Simulation summary

Within DFT (r2SCAN), hydrogen–vacancy complex (one H in V_O) in low-density amorphous InGaZnO4 with ρ = 5.53 g/cm³ (over 24 sampled electron-trap-capable sites, EC − EF = 0 eV) (remark: a learned potential made the glass; not checked against measurements) is found to have a fraction of sites with stable charge state +1 of 100 %.